Calculated properties

According to r2SCAN+rVV10, La3Pd3Te4 (I-43d, cubic) has an average Bader volume of La of 22.0 Å3, an average Bader volume of Pd of 20.6 Å3 and an average Bader volume of Te of 31.2 Å3.

At the r²SCAN level, Sc2Pt6B (R-3m) shows an average Bader volume of Sc of 9.7 Å3, an average Bader volume of Pt of 18.8 Å3 and an average Bader volume of B of 5.1 Å3.

According to r2SCAN+U, 4H-strontium manganite (P6_3/mmc, hexagonal) has an average Bader volume of Sr of 15.7 Å3, an average Bader volume of Mn of 6.4 Å3 and an average Bader volume of O of 12.1 Å3.

According to r²SCAN, FGeLaRu (P4/nmm, tetragonal) has an average Bader volume of La of 20.2 Å3, an average Bader volume of Ru of 18.7 Å3, an average Bader volume of Ge of 20.4 Å3 and an average Bader volume of F of 13.3 Å3.

At the r2SCAN+U+rVV10 level, Br8LaMnTl2 (P-1, triclinic) shows an average Bader volume of Tl of 30.9 Å3, an average Bader volume of La of 22.2 Å3, an average Bader volume of Mn of 11.2 Å3 and an average Bader volume of Br of 36.4 Å3.

At the r²SCAN level, B6C3Th2Y (P6/mmm, hexagonal) shows an average Bader volume of Y of 13.2 Å3, an average Bader volume of Th of 19.6 Å3, an average Bader volume of B of 8.1 Å3 and an average Bader volume of C of 13.9 Å3.

At the r²SCAN level, AlGe2La2 (C2/m, monoclinic) shows an average Bader volume of La of 24.5 Å3, an average Bader volume of Al of 15.2 Å3 and an average Bader volume of Ge of 31.5 Å3.

According to r2SCAN+rVV10, ClH2Tm (R-3m, rhombohedral) has an average Bader volume of Tm of 13.1 Å3, an average Bader volume of H of 7.0 Å3 and an average Bader volume of Cl of 27.2 Å3.

According to r2SCAN+rVV10, USbSe (P4/nmm) has an average Bader volume of U of 21.9 Å3, an average Bader volume of Sb of 27.2 Å3 and an average Bader volume of Se of 28.7 Å3.

According to r²SCAN, NaBaRhH6 (F-43m) has an average Bader volume of Na of 10.5 Å3, an average Bader volume of Ba of 26.0 Å3, an average Bader volume of Rh of 17.9 Å3 and an average Bader volume of H of 10.5 Å3.

At the r²SCAN level, C3Mg2Ti5 (R-3m, rhombohedral) shows an average Bader volume of Mg of 12.5 Å3, an average Bader volume of Ti of 13.7 Å3 and an average Bader volume of C of 14.9 Å3.

At the r2SCAN+rVV10 level, BiBr6InSn (P-31c, trigonal) shows an average Bader volume of Bi of 22.2 Å3, an average Bader volume of In of 30.9 Å3, an average Bader volume of Sn of 23.7 Å3 and an average Bader volume of Br of 41.1 Å3.

At the r2SCAN+rVV10 level, BiCa (P6_3/mmc, hexagonal) shows an average Bader volume of Ca of 16.2 Å3 and an average Bader volume of Bi of 52.2 Å3.

At the r²SCAN level, GaRh4Sc2Sn (R-3m, rhombohedral) shows an average Bader volume of Sc of 9.6 Å3, an average Bader volume of Rh of 19.0 Å3, an average Bader volume of Ga of 13.2 Å3 and an average Bader volume of Sn of 16.8 Å3.

According to r²SCAN, Co2RhTe6 (C2/m, monoclinic) has an average Bader volume of Co of 12.5 Å3, an average Bader volume of Rh of 17.7 Å3 and an average Bader volume of Te of 27.1 Å3.

At the r²SCAN level, KS2Ti (R3m, rhombohedral) shows an average Bader volume of K of 19.8 Å3, an average Bader volume of Ti of 9.9 Å3 and an average Bader volume of S of 27.2 Å3.

According to r²SCAN, Li2HfN2 (P-3m1) has an average Bader volume of Li of 2.9 Å3, an average Bader volume of Hf of 10.5 Å3 and an average Bader volume of N of 16.5 Å3.

At the r²SCAN level, InRhRuZr (F-43m, cubic) shows an average Bader volume of Zr of 12.7 Å3, an average Bader volume of Ru of 19.4 Å3, an average Bader volume of Rh of 19.2 Å3 and an average Bader volume of In of 15.8 Å3.

At the r²SCAN level, C2InLiN4 (Pbcn, orthorhombic) shows an average Bader volume of Li of 3.5 Å3, an average Bader volume of In of 12.2 Å3, an average Bader volume of C of 6.5 Å3 and an average Bader volume of N of 16.5 Å3.

At the r²SCAN level, ordered Hf2.5Ti2.5Ge3 (Amm2, orthorhombic) shows an average Bader volume of Hf of 16.9 Å3, an average Bader volume of Ti of 11.4 Å3 and an average Bader volume of Ge of 22.7 Å3.

According to r²SCAN, CsBe2ScF8 (R-3) has an average Bader volume of Cs of 37.5 Å3, an average Bader volume of Be of 1.3 Å3, an average Bader volume of Sc of 8.1 Å3 and an average Bader volume of F of 16.5 Å3.

According to r2SCAN+rVV10, KMgAs (P4/nmm) has an average Bader volume of K of 23.2 Å3, an average Bader volume of Mg of 6.9 Å3 and an average Bader volume of As of 48.9 Å3.

At the r²SCAN level, Cu3Ag (Pmma) shows an average Bader volume of Cu of 12.0 Å3 and an average Bader volume of Ag of 15.8 Å3.

According to r²SCAN, cobalt monoboride (CoB) (Cmcm, orthorhombic) has an average Bader volume of Co of 8.7 Å3 and an average Bader volume of B of 6.5 Å3.